Within MACE-MPA-0 (machine-learned potential), ordered Ga1.5Al0.5O3 (space group Cm) (under biaxial strain of -2.4% in the (100) plane) is found to have an average volume per atom of 10.4 Å3/atom.
Sr4V6O13 (space group I-43m) was studied in PBE+U, where its maximum local spin moment equals 1.920 μB.